Calculated properties

We ran rev-vdW-DF2 on a film with its surfaces parallel to the (100) planes of TaWGe2Si2 (~8 Å thick, indexed on the ordered crystal's axes) and found that its workfunction is 4.51 eV.
We ran optB88-vdW on a BaHfN2(11-20) slab (R3m, No. 160) (film thickness 3.6 Å) and found that its ionization energy is 2.68 eV.